Ba₃Au₄ [Immm]
functional: r²SCAN
color coordinate L*: 70
CIE 1976 a* coordinate: 9
CIELAB b*: -5
metric chroma C*_ab: 11

V₅MoFe₄ [P4/mmm]
functional: r²SCAN
color coordinate L*: 78
CIE 1976 a* coordinate: 0.00
CIELAB b*: 0.00
metric chroma C*_ab: 0.00

LaYAgGa [F-43m]
functional: r²SCAN
color coordinate L*: 77
CIE 1976 a* coordinate: 1
CIELAB b*: -3
metric chroma C*_ab: 3

Sc2Zn15Al2 [R-3m]
functional: r²SCAN
color coordinate L*: 83
CIE 1976 a* coordinate: 1
CIELAB b*: -5
metric chroma C*_ab: 5

IrPt7 [Fm-3m]
functional: r²SCAN
color coordinate L*: 91
CIE 1976 a* coordinate: -1
CIELAB b*: 3
metric chroma C*_ab: 3

BaPt₆Si₄ [P1]
functional: r²SCAN
color coordinate L*: 75
CIE 1976 a* coordinate: 2
CIELAB b*: 3
metric chroma C*_ab: 4

ScMgPd₄Ga₂ [P4/mmm]
functional: r²SCAN
color coordinate L*: 71
CIE 1976 a* coordinate: 1
CIELAB b*: 4
metric chroma C*_ab: 4

LaMg₅Cu₂ [Immm]
functional: r²SCAN
color coordinate L*: 88
CIE 1976 a* coordinate: -2
CIELAB b*: 11
metric chroma C*_ab: 12

BaAg₂Au₂ [I4/mmm]
functional: r²SCAN
color coordinate L*: 80
CIE 1976 a* coordinate: -10
CIELAB b*: 11
metric chroma C*_ab: 15

Hf₂NbSn [P4/mmm]
functional: r²SCAN
color coordinate L*: 75
CIE 1976 a* coordinate: 2
CIELAB b*: -1
metric chroma C*_ab: 3

Pd₂Bi [Cmcm]
functional: r²SCAN
color coordinate L*: 83
CIE 1976 a* coordinate: -3
CIELAB b*: 3
metric chroma C*_ab: 4

Ca₄RuIr₂ [C2/m]
functional: r²SCAN
color coordinate L*: 73
CIE 1976 a* coordinate: 0.00
CIELAB b*: -2
metric chroma C*_ab: 3

Sc₃Ir₂Ga₄ [C2/m]
functional: r²SCAN
color coordinate L*: 75
CIE 1976 a* coordinate: 2
CIELAB b*: 2
metric chroma C*_ab: 2

Ca₂Pd₂ZnAl [Ibam]
functional: r²SCAN
color coordinate L*: 89
CIE 1976 a* coordinate: -3
CIELAB b*: 13
metric chroma C*_ab: 13

Pd₄Cu₄Au₃ [Immm]
functional: r²SCAN
color coordinate L*: 81
CIE 1976 a* coordinate: 2
CIELAB b*: 6
metric chroma C*_ab: 6

KNb₄O₆ [P4/mmm]
functional: r²SCAN
color coordinate L*: 69
CIE 1976 a* coordinate: 3
CIELAB b*: 1
metric chroma C*_ab: 3

Ag₂InAl [C2/m]
functional: r²SCAN
color coordinate L*: 90
CIE 1976 a* coordinate: 0.00
CIELAB b*: -1
metric chroma C*_ab: 1

ferrite (Fe)
functional: r²SCAN
color coordinate L*: 77
CIE 1976 a* coordinate: 0.00
CIELAB b*: 3
metric chroma C*_ab: 3

Ca3CrN3 [P63/m]
functional: r²SCAN
color coordinate L*: 62
CIE 1976 a* coordinate: -6
CIELAB b*: 12
metric chroma C*_ab: 13

SrYMgIn [P4mm]
functional: r²SCAN
color coordinate L*: 79
CIE 1976 a* coordinate: 1
CIELAB b*: 1
metric chroma C*_ab: 1

LaMg2AuIn [I4mm]
functional: r²SCAN
color coordinate L*: 82
CIE 1976 a* coordinate: 0.00
CIELAB b*: 6
metric chroma C*_ab: 6

HfCu₅Au₆ [Immm]
functional: r²SCAN
color coordinate L*: 82
CIE 1976 a* coordinate: 2
CIELAB b*: 3
metric chroma C*_ab: 3

La2Au3ZnGe4 [P-4m2]
functional: r²SCAN
color coordinate L*: 79
CIE 1976 a* coordinate: -1
CIELAB b*: 0.00
metric chroma C*_ab: 1

Sc6Ni5Ge [Immm]
functional: r²SCAN
color coordinate L*: 66
CIE 1976 a* coordinate: 1
CIELAB b*: -7
metric chroma C*_ab: 7

Sc₄Bi₂SbTe [P2/m]
functional: r2SCAN+rVV10
color coordinate L*: 71
CIE 1976 a* coordinate: 0.00
CIELAB b*: -2
metric chroma C*_ab: 2

Y₂TaRu₅Si₂ [P4/mbm]
functional: r²SCAN
color coordinate L*: 76
CIE 1976 a* coordinate: -3
CIELAB b*: 0.00
metric chroma C*_ab: 3

La₂FePtN [P4/mmm]
functional: r²SCAN
color coordinate L*: 73
CIE 1976 a* coordinate: -1
CIELAB b*: 3
metric chroma C*_ab: 4

TbNi4B [P6/mmm]
functional: r²SCAN
color coordinate L*: 83
CIE 1976 a* coordinate: 0.00
CIELAB b*: 4
metric chroma C*_ab: 4

InGa12Al6 [R-3m]
functional: r²SCAN
color coordinate L*: 94
CIE 1976 a* coordinate: 0.00
CIELAB b*: 1
metric chroma C*_ab: 1

YRhIr [Imma]
functional: r²SCAN
color coordinate L*: 85
CIE 1976 a* coordinate: 3
CIELAB b*: 1
metric chroma C*_ab: 3

La₂Pt₃Zn₅ [Ibam]
functional: r²SCAN
color coordinate L*: 80
CIE 1976 a* coordinate: 1
CIELAB b*: 9
metric chroma C*_ab: 9

Sc₆Bi₅Te [C2/m]
functional: r2SCAN+rVV10
color coordinate L*: 73
CIE 1976 a* coordinate: 1
CIELAB b*: -1
metric chroma C*_ab: 1